Calculations on a Cd–Al defect pair (Cd_Ga–Al_Ga) in GaN (charge 0, spin 1/2, about Cs symmetry, nucleus: Ga with 4 N at 1.94 to 1.95 Å, 3.52 Å from the atom with the most spin) with DD-PBE0 on HSE06 geometries yield a quadrupole coupling eQVzz/h of ⁶⁹Ga of -1.74 MHz and a net spin on the atom (in its Voronoi cell) of -0.002 electrons.